tetragonal FePt$_{2}$Ni(100) surface (I$\bar{4}$m2), 3.7 Å film
functional: DFT-LDA
net magnetization: 1.15 μB/atom

rhombohedral SrRhF$_{6}$(11$\bar{2}$0) surface (R$\bar{3}$m), 7.2 Å film
functional: r2SCAN+D3(BJ)
net magnetization: 0.12 μB/atom

cubic IrCoGe$_{2}$(110) surface (Fm$\bar{3}$m), 4.2 Å film
functional: r²SCAN
net magnetization: 0.43 μB/atom

tetragonal Mn$_{2}$AlSi(100) surface (I4/mmm), 3.7 Å film
functional: AM05
net magnetization: 1.50 μB/atom

MoPt6Ni5, (001) film, about 11 Å thick ({110} on the underlying tetragonal axes), with Fe for the outermost Ni
functional: r²SCAN
remark: doubtful
net magnetization: 0.68 μB/atom

trigonal Co$_{6}$PdNi (P3m1)
functional: r²SCAN
net magnetization: 1.50 μB/atom

trigonal RuTlTeO$_{6}$(11$\bar{2}$0) surface (P312), 7.9 Å film
functional: HISS
net magnetization: 0.04 μB/atom

monoclinic FeRu$_{5}$Sn$_{6}$ (C2/m)
functional: HSE
net magnetization: 0.52 μB/atom

cubic MnZnGa$_{4}$O$_{8}$ (F$\bar{4}$3m)
functional: WC
net magnetization: 0.36 μB/atom

MnPt2Zn8 (Immm), (001) surface, 10.5 Å film
functional: r2SCAN+rVV10
remark: not the ground state
net magnetization: 0.30 μB/atom

monoclinic TiV$_{2}$Se$_{6}$ (C2/m), 2D form, 1 layer
functional: r2SCAN+D3(BJ)
net magnetization: 0.26 μB/atom

rhombohedral CoCu$_{4}$ (R$\bar{3}$m)
functional: r²SCAN
net magnetization: 0.36 μB/atom